Computed values

1. RuSrTeO6 (P312, no. 149): r2SCAN meta-GGA hole mass (harmonic mean over directions) 1.761 m_e, largest spin moment on one atom 1.300 μB
2. Pb2VTiS8 (P-3m1, no. 164): rVV10 elastic constant C13 19.89 GPa, elastic constant C33 41.16 GPa, elastic constant C44 5.63 GPa, largest spin moment on one atom 1.301 μB, Poisson's ratio (Hill average) 0.336